Relaxed structures from a DFT study of randomly placed Zn atoms on W sites in W (Im-3m); 6.0 per 100 lattice sites

They can include metastable forms, forms that only their symmetry keeps from distorting, and reference structures, such as a clean host or a free molecule. Many lattices were held, and may come from another functional. Learned potentials proposed many of the starting structures, and made any amorphous part.

A periodic cell (188 W and 12 Zn atoms), relaxed in PBEsol with the lattice free:
200
Lattice="-3.1328 -6.2716 -12.548 3.1378 -12.5487 6.2755 -14.1126 -1.5658 4.7083" pbc="T T T"
W -4.708 -7.88 -10.98
W -6.277 -9.405 -9.4
W -3.12 -9.405 -9.393
W -6.261 -6.279 -9.399
W -3.135 -6.276 -9.419
W -4.7 -10.97 -7.874
W -1.559 -14.107 -7.819
W -7.849 -11.009 -7.839
W -1.565 -10.978 -7.84
W -14.111 -7.876 -7.838
W -7.839 -7.851 -7.839
W -10.975 -7.839 -7.847
W -4.7 -7.83 -7.841
W -1.563 -7.841 -7.838
W -4.7 -4.671 -7.84
W 0.006 -18.812 -6.272
W -6.272 -15.684 -6.272
W -3.118 -15.673 -6.32
W -12.546 -12.572 -6.274
W -9.421 -12.531 -6.261
W -6.257 -12.535 -6.257
W -3.131 -12.547 -6.271
W -15.688 -9.388 -6.263
W -12.533 -9.41 -6.261
W -9.403 -9.406 -6.261
W -6.272 -9.405 -6.273
W -3.133 -9.412 -6.263
W -12.553 -6.279 -6.284
W -9.394 -6.282 -6.269
W -6.264 -6.272 -6.266
W -3.132 -6.269 -6.284
W -7.797 -17.258 -4.692
Zn -4.694 -17.25 -4.713
W -1.597 -17.267 -4.704
W -4.7 -14.151 -4.695
W -14.105 -14.112 -4.709
W -10.974 -14.109 -4.703
W -7.838 -14.116 -4.737
W -1.564 -14.121 -4.666
W -14.104 -10.978 -4.736
W -10.971 -10.965 -4.707
W -7.839 -10.975 -4.707
W -4.7 -10.986 -4.711
W -1.569 -10.979 -4.712
W -14.113 -7.838 -4.697
W -10.977 -7.809 -4.713
W -7.842 -7.839 -4.712
W -4.704 -7.844 -4.701
W -1.557 -7.844 -4.703
W -7.869 -4.701 -4.715
W -4.708 -4.712 -4.705
W -1.554 -4.706 -4.674
W -3.148 -6.28 -3.152
W -9.408 -18.817 -3.141
W -6.282 -18.837 -3.122
W -12.538 -15.676 -3.138
W -9.408 -15.688 -3.133
W -6.277 -15.673 -3.125
W -3.125 -15.682 -3.138
W 0.016 -15.693 -3.141
W -9.404 -12.554 -3.131
W -12.542 -12.544 -3.138
W -6.267 -12.548 -3.13
W -3.131 -12.541 -3.142
W 0.023 -12.524 -3.132
W -12.543 -9.404 -3.128
W -9.406 -9.418 -3.099
W -6.267 -9.404 -3.134
W -3.129 -9.406 -3.127
W 0.004 -9.399 -3.122
W -15.681 -6.272 -3.128
W -12.56 -6.28 -3.125
W -9.393 -6.288 -3.078
W -6.271 -6.27 -3.135
W -6.264 -3.134 -3.132
W -3.146 -3.106 -3.146
W -14.107 -17.252 -1.56
W -10.976 -17.266 -1.56
W -4.703 -17.254 -1.6
W -14.108 -14.115 -1.565
W -10.972 -14.123 -1.564
W -7.825 -14.12 -1.576
W -4.663 -14.114 -1.563
W -14.115 -10.975 -1.572
W -10.987 -11 -1.586
W -7.824 -10.998 -1.58
W -4.7 -10.977 -1.561
W -1.581 -10.967 -1.584
W -14.113 -7.835 -1.562
W -10.993 -7.841 -1.59
W -7.809 -7.835 -1.582
W -1.559 -7.811 -1.566
W -14.11 -4.703 -1.564
W -10.991 -4.688 -1.606
W -7.819 -4.685 -1.578
W -4.665 -4.705 -1.567
Zn -1.561 -4.698 -1.571
W -1.572 -1.605 -1.571
W -7.839 -17.252 -1.532
Zn -1.534 -14.084 -1.541
W -4.69 -7.841 -1.549
W -12.556 -18.814 -0.008
W -12.544 -15.685 0
W -9.413 -15.662 -0.005
W -6.258 -15.676 -0.004
W -3.127 -15.686 0.009
W 0.019 -15.675 0.017
W -12.54 -12.545 0.003
W -9.407 -12.508 0.014
W -6.265 -12.549 0.002
W -3.125 -12.525 0.016
Zn -0.007 -12.544 -0.003
W -0.009 -9.453 0.035
W -12.502 -9.407 0.007
Zn -9.402 -9.423 -0.004
W -6.301 -9.409 0.002
W -3.144 -9.406 0.002
W -12.508 -6.259 0.001
W -6.311 -6.264 0
W -3.166 -6.287 0.004
W 0.026 -6.315 -0.005
Zn -9.415 -6.248 0
W -9.408 -3.171 0.004
W -6.277 -3.133 0.001
W -3.149 -3.121 -0.001
W 0.06 -3.107 0.001
Zn -7.83 -17.258 1.586
W -10.938 -17.248 1.574
W -10.97 -14.115 1.571
W -7.839 -14.148 1.564
W -4.706 -14.106 1.574
W -1.58 -14.125 1.561
W 1.575 -14.127 1.573
W -10.984 -10.995 1.578
W -7.827 -11.002 1.58
W -4.706 -10.972 1.57
W -1.582 -10.98 1.566
W -14.107 -7.848 1.557
W -10.986 -7.842 1.59
W -7.819 -7.838 1.586
W -4.697 -7.842 1.6
W -1.576 -7.791 1.557
W -14.099 -4.697 1.554
W -10.989 -4.688 1.606
W -7.817 -4.689 1.578
W -4.665 -4.695 1.568
Zn -1.547 -4.711 1.575
W -7.843 -1.569 1.567
W -4.706 -1.54 1.569
W -12.56 -15.692 3.125
W -9.419 -15.67 3.149
W -3.134 -12.551 3.143
W -12.535 -12.535 3.131
W -6.268 -12.545 3.138
W 0.001 -12.505 3.107
W -12.54 -9.402 3.143
W -9.413 -9.412 3.1
W -6.284 -9.416 3.128
W -3.088 -9.425 3.119
Zn -0.012 -9.408 3.138
W -12.601 -6.289 3.128
W -9.407 -6.279 3.088
W -6.278 -6.27 3.13
W -3.14 -6.27 3.145
W -12.557 -3.118 3.127
W -9.397 -3.126 3.133
W -6.269 -3.142 3.141
W -6.253 -15.669 3.151
W -9.402 -12.543 3.176
W 0.015 -6.329 3.152
W -11.022 -14.122 4.699
W -7.833 -14.119 4.696
W -4.699 -14.099 4.709
W -1.565 -14.118 4.705
W -10.989 -10.952 4.7
W -7.833 -10.965 4.702
W 1.58 -11.003 4.722
W -4.703 -10.945 4.703
Zn -4.702 -7.851 4.7
W -10.955 -7.804 4.71
W -7.803 -7.841 4.716
W -1.617 -7.832 4.726
Zn -10.991 -4.722 4.697
W -7.876 -4.706 4.71
W -1.575 -10.995 4.754
W -9.404 -15.643 6.273
W -6.305 -12.559 6.274
W -3.15 -12.557 6.271
W 0.017 -12.561 6.253
W -12.493 -12.531 6.282
Zn -9.424 -12.541 6.278
W -12.533 -9.393 6.266
W -9.411 -9.448 6.259
W -6.278 -9.421 6.283
W -12.598 -6.281 6.288
W -10.992 -14.124 7.853
W -7.834 -14.119 7.854
W -11.021 -10.964 7.865
W -7.827 -10.965 7.858
W -9.404 -12.544 9.384

A periodic cell (188 W and 12 Zn atoms), relaxed in PBEsol with the lattice free:
200
Lattice="0.0051 -6.2687 -12.5485 -12.5467 -6.2659 3.1408 -6.2802 12.5479 -6.2769" pbc="T T T"
W -7.878 4.705 -17.251
Zn -12.551 0.022 -15.685
W -6.286 0.004 -15.681
W -3.137 -0.001 -15.682
W -12.557 3.096 -15.69
W -9.404 3.127 -15.69
W -6.269 3.139 -15.689
W -6.275 6.278 -15.706
W -10.98 4.714 -14.154
W -17.274 -1.555 -14.117
W -14.127 -1.577 -14.1
W -10.963 -1.575 -14.107
W -7.837 -1.554 -14.119
W -4.698 -1.603 -14.13
W -17.253 1.581 -14.138
W -14.135 1.586 -14.097
W -10.97 1.589 -14.1
W -7.843 1.572 -14.123
W -4.706 1.559 -14.119
W -7.844 4.715 -14.118
W -4.706 4.708 -14.111
W -9.35 -6.248 -12.55
W -15.689 0.005 -12.551
W -12.552 0.01 -12.58
W -9.409 0.005 -12.55
W -15.69 3.145 -12.552
W -12.553 3.147 -12.55
W -6.279 3.137 -12.553
W -6.287 6.264 -12.572
W -12.537 -6.257 -12.546
W -3.129 -6.279 -12.538
W -15.683 -3.129 -12.549
W -12.542 -3.127 -12.548
W -9.413 -3.128 -12.55
W -6.289 -3.146 -12.535
W -3.138 -3.132 -12.544
W -6.27 -0.002 -12.546
W -3.134 0.001 -12.549
W -9.412 3.144 -12.545
W -9.415 6.279 -12.547
W -10.967 -7.873 -11.012
W -14.111 -7.826 -10.979
W -7.831 -7.843 -10.967
Zn -4.737 -7.84 -11.006
W -14.114 -4.693 -10.98
W -10.973 -4.712 -10.977
W -7.824 -4.707 -10.981
W -4.675 -4.703 -10.987
W -1.556 -4.707 -10.978
W -14.118 -1.556 -10.97
W -10.981 -1.566 -10.978
W -7.841 -1.569 -10.985
W -4.704 -1.562 -10.98
W -1.567 -1.572 -10.983
W -17.262 1.579 -10.957
W -14.12 1.579 -10.975
W -10.982 1.576 -10.97
W -7.843 1.569 -10.986
W -4.707 1.585 -10.975
W -14.117 4.721 -10.986
W -10.981 4.712 -10.996
W -7.848 4.708 -10.977
W -7.796 7.837 -11.002
W -4.713 4.749 -10.945
W -12.546 -9.411 -9.414
W -9.399 -9.397 -9.408
W -12.545 -6.274 -9.411
W -9.411 -6.272 -9.42
W -6.291 -6.271 -9.42
W -3.135 -6.267 -9.408
W -15.69 -3.128 -9.411
W -12.548 -3.13 -9.41
W -9.407 -3.13 -9.413
W -6.264 -3.132 -9.402
W -3.131 -3.137 -9.4
W -15.678 0.002 -9.424
W -12.548 0.011 -9.418
W -9.413 0.013 -9.399
W -6.274 -0.002 -9.408
W -3.14 -0.005 -9.411
W -12.546 3.149 -9.412
W -6.288 3.125 -9.427
W -15.68 3.163 -9.422
W -9.412 3.158 -9.409
W -12.561 6.282 -9.375
W -9.426 6.317 -9.411
W -6.309 6.285 -9.412
W -6.333 9.475 -9.394
W -10.978 -7.833 -7.854
W -1.562 -1.559 -7.851
W -14.126 4.707 -7.859
W -10.955 4.703 -7.858
W -10.975 7.861 -7.852
W -7.837 -7.831 -7.843
W -14.116 -4.702 -7.84
W -10.974 -4.694 -7.839
W -7.836 -4.701 -7.842
W -4.701 -4.703 -7.848
W -1.567 -4.697 -7.847
W -14.116 -1.558 -7.835
W -10.98 -1.556 -7.837
W -7.838 -1.563 -7.843
W -4.7 -1.558 -7.841
Zn -17.27 1.592 -7.823
W -14.155 1.581 -7.836
W -10.993 1.575 -7.837
W -7.85 1.576 -7.846
W -4.704 1.603 -7.829
W -17.243 4.691 -7.839
W -7.806 4.712 -7.835
Zn -4.714 4.716 -7.845
W -7.828 7.831 -7.835
W -12.544 -9.4 -6.277
W -12.543 -6.259 -6.258
W -9.406 -6.268 -6.274
W -6.266 -6.267 -6.27
W -15.669 -3.143 -6.283
W -12.543 -3.12 -6.275
W -9.413 -3.128 -6.277
W -6.276 -3.13 -6.271
W -15.662 0.017 -6.269
W -12.539 0.021 -6.278
W -6.271 0.001 -6.267
W -3.132 0.007 -6.272
W -9.42 3.142 -6.267
W -6.289 3.125 -6.26
W -3.127 3.134 -6.258
W -15.681 3.165 -6.257
W -12.556 3.183 -6.28
W -15.649 6.27 -6.297
Zn -12.543 6.294 -6.272
W -9.458 6.276 -6.277
W -6.304 6.29 -6.253
W -9.413 9.407 -6.314
W -6.28 9.414 -6.276
W -6.278 12.533 -6.297
W -3.146 -3.13 -6.243
W -9.402 0.01 -6.241
W -10.976 -7.829 -4.702
W -14.113 -4.692 -4.701
W -10.98 -4.7 -4.698
W -7.841 -4.696 -4.7
W -4.707 -4.707 -4.717
W -14.162 -1.554 -4.695
W -11.01 -1.574 -4.699
W -7.839 -1.564 -4.703
W -1.562 -1.558 -4.731
W -4.711 -1.545 -4.71
W -17.246 1.551 -4.741
W -14.115 1.576 -4.705
W -10.987 1.571 -4.699
W -7.835 1.584 -4.716
W -4.705 1.579 -4.666
W -1.574 1.581 -4.703
W -17.25 4.713 -4.694
W -14.13 4.689 -4.715
W -10.965 4.699 -4.71
W -7.84 4.712 -4.703
W -4.692 4.706 -4.741
W -7.844 7.843 -4.705
W -4.712 7.847 -4.72
W -14.191 7.868 -4.705
W -10.958 7.904 -4.702
W -12.537 0.031 -3.15
W -12.549 -9.383 -3.146
W -12.549 -6.257 -3.096
W -9.414 -6.25 -3.139
W -12.539 -3.129 -3.145
W -9.383 -3.111 -3.146
W -6.222 -3.133 -3.143
Zn -3.11 -3.125 -3.137
W -15.678 0.025 -3.118
Zn -9.427 -0.025 -3.1
W -6.324 -0.011 -3.137
W -3.116 -0.05 -3.143
W -15.691 3.147 -3.139
W -9.419 3.109 -3.14
W -6.283 3.138 -3.132
W -3.142 3.131 -3.139
W -12.556 3.187 -3.137
W -15.656 6.269 -3.138
W -9.452 6.261 -3.141
W -7.84 -4.693 -1.578
W -10.962 -4.649 -1.559
W -14.077 -1.562 -1.564
W -7.831 -1.584 -1.55
Zn -10.955 -1.544 -1.569
W -4.7 -1.548 -1.55
Zn -4.725 1.523 -1.563
W -14.125 1.565 -1.57
W -11.001 1.564 -1.554
W -7.834 1.602 -1.575
W -1.553 -1.535 -1.539
W -1.598 1.588 -1.55
Zn -12.519 -6.232 0.019
W -12.577 -3.15 -0.009
W -6.288 -3.173 -0.013
W -9.392 -3.132 0.004
Zn -6.228 0.007 -0.006
Zn -10.981 -4.73 1.537

A periodic cell (188 W and 12 Zn atoms), relaxed in PBEsol with the lattice free:
200
Lattice="0.0056 12.5459 6.2712 -0.0006 6.2764 -12.5493 -15.6824 -0.0053 -0.0034" pbc="T T T"
W -0.007 6.278 -12.547
W -14.112 7.844 -10.984
W -10.975 7.838 -10.979
W -7.842 7.843 -10.989
W -1.578 7.831 -10.986
W -4.709 7.881 -10.984
W -12.543 6.275 -9.413
W -9.406 6.263 -9.41
W -6.267 6.27 -9.381
W -3.135 6.267 -9.417
W -0.001 6.311 -9.413
W -12.575 9.408 -9.418
W -9.421 9.406 -9.416
W -6.282 9.395 -9.398
W -3.112 9.379 -9.405
Zn -0.046 9.452 -9.392
W -15.661 12.528 -9.408
W -9.407 12.539 -9.408
W -6.283 12.561 -9.393
W -3.104 12.565 -9.396
W -14.123 4.715 -7.857
W -10.966 4.719 -7.856
W -4.688 4.69 -7.851
W -4.701 7.852 -7.85
W -4.671 10.987 -7.879
W -14.136 14.097 -7.866
W -10.966 14.093 -7.856
W -7.839 14.113 -7.853
W -4.713 14.114 -7.855
W -7.845 4.698 -7.85
W -1.56 4.716 -7.841
W -14.122 7.84 -7.846
W -10.983 7.847 -7.846
W -7.853 7.845 -7.847
W -1.58 7.856 -7.83
W -14.088 10.974 -7.85
W -10.976 10.975 -7.845
W -7.828 10.979 -7.848
Zn -1.529 10.995 -7.826
W -1.589 14.109 -7.834
W -15.642 3.131 -6.275
Zn -12.547 3.136 -6.274
W -9.448 3.136 -6.274
W -3.122 3.143 -6.281
W -6.278 3.171 -6.28
W -12.538 6.24 -6.27
W -9.381 6.272 -6.273
Zn -6.252 6.272 -6.262
W -3.172 6.275 -6.29
W -0.01 6.278 -6.274
W -15.65 9.417 -6.291
W -12.534 9.411 -6.282
W -9.403 9.41 -6.279
W -6.263 9.374 -6.279
W -3.121 9.412 -6.282
W -6.271 12.534 -6.274
Zn -0.032 12.544 -6.277
W -12.579 12.582 -6.29
W -3.158 12.555 -6.271
W -15.617 15.681 -6.296
Zn -12.556 15.664 -6.278
W -9.446 15.683 -6.28
W -6.28 15.677 -6.279
W -3.127 15.691 -6.288
W -12.545 18.797 -6.281
W -6.267 18.805 -6.272
W -3.134 18.817 -6.278
W -9.422 12.546 -6.247
W -14.125 4.719 -4.704
W -10.969 4.716 -4.696
W -7.853 4.693 -4.702
W -4.686 4.688 -4.651
W -1.565 4.711 -4.706
W -14.109 7.844 -4.717
W -10.984 7.838 -4.712
W -7.856 7.843 -4.695
W -1.558 7.838 -4.706
W -4.692 7.854 -4.66
W -14.123 10.977 -4.707
W -10.99 10.963 -4.726
W -7.827 10.973 -4.723
W -4.709 10.986 -4.727
W -1.599 10.983 -4.724
W -14.135 14.11 -4.671
W -10.974 14.112 -4.705
W -7.809 14.127 -4.726
W -4.663 14.122 -4.707
Zn -1.529 14.1 -4.743
W -1.568 17.223 -4.702
W -14.124 17.268 -4.703
W -10.97 17.258 -4.704
W -7.837 17.256 -4.709
W -4.704 17.262 -4.715
W -12.543 3.133 -3.169
W -6.286 3.118 -3.158
W -3.122 3.117 -3.153
W -6.303 6.27 -3.207
W -3.104 6.274 -3.172
W -6.277 9.429 -3.155
W -3.126 9.427 -3.155
W -15.658 12.529 -3.157
W -9.411 3.139 -3.136
W 0.001 3.142 -3.123
W -15.673 6.271 -3.138
W -12.542 6.269 -3.101
W -9.412 6.28 -3.135
W -12.546 9.409 -3.141
W -9.412 9.438 -3.14
W 0.002 9.407 -3.146
W -12.498 12.543 -3.147
Zn -9.402 12.54 -3.142
W -3.141 12.543 -3.142
W -6.3 12.556 -3.143
W -9.405 15.645 -3.142
W -15.67 15.692 -3.142
W -12.539 15.687 -3.15
W -6.274 15.686 -3.142
W -3.138 15.69 -3.135
W -14.116 1.564 -1.564
W -10.982 1.564 -1.561
W -7.847 1.567 -1.569
W -4.708 1.599 -1.574
W -1.565 1.57 -1.566
W -14.141 4.687 -1.576
W -10.952 4.691 -1.579
W -7.791 4.705 -1.565
Zn -4.707 4.697 -1.594
W -1.616 4.709 -1.566
W -10.947 7.843 -1.583
W -7.785 7.836 -1.564
Zn -4.712 7.849 -1.582
W -1.608 7.842 -1.572
W -14.135 7.856 -1.593
W -4.698 10.941 -1.576
W -14.115 10.984 -1.578
W -10.993 10.966 -1.557
W -7.826 10.965 -1.563
W -1.559 10.98 -1.575
W -14.119 14.098 -1.58
W -10.978 14.114 -1.574
W -7.823 14.125 -1.56
W -4.696 14.1 -1.577
W -1.565 14.12 -1.607
W -9.412 0 0
W -15.675 3.132 0.03
W -9.411 3.138 -0.004
W -6.29 3.107 0.005
W -3.109 3.114 -0.004
W -12.542 3.159 -0.01
W -15.645 6.264 -0.001
Zn -12.549 6.267 -0.008
W -9.443 6.267 -0.004
W -6.292 6.276 0.002
W -3.115 6.287 0.004
W -15.677 9.401 -0.01
W -12.544 9.38 0.007
W -9.406 9.402 -0.008
W -6.283 9.425 0.01
W -3.113 9.427 0.009
W -9.405 12.542 -0.039
W 0.004 12.542 -0.011
W -12.545 12.564 -0.005
W -6.266 12.563 -0.005
W -3.129 12.555 -0.003
W -4.703 7.804 1.535
W -1.567 14.115 1.549
W -14.141 4.704 1.579
W -10.956 4.691 1.58
W -7.789 4.704 1.57
Zn -4.693 4.702 1.597
W -1.639 4.722 1.562
W -14.13 7.837 1.574
W -7.833 7.831 1.557
W -1.569 7.833 1.563
W -10.963 7.851 1.568
W -14.111 10.967 1.56
W -10.975 10.975 1.56
W -7.842 10.971 1.568
W -4.704 10.965 1.56
W -1.562 10.974 1.568
W -14.123 14.097 1.582
W -10.961 14.099 1.583
W -7.829 14.106 1.561
W -4.698 14.105 1.556
W -12.533 6.268 3.097
W -9.402 9.405 3.129
W -6.265 9.409 3.137
W -3.133 9.405 3.135
W -0.003 9.402 3.128
W -12.54 12.542 3.129
W -9.401 12.546 3.126
W -6.268 12.542 3.13
W -3.131 12.538 3.137
W 0.002 12.547 3.136
W -12.543 9.4 3.165
W -14.12 10.981 4.688
W -10.964 10.982 4.686
W -7.83 10.975 4.705
W -4.698 10.985 4.696
W -1.564 10.975 4.709
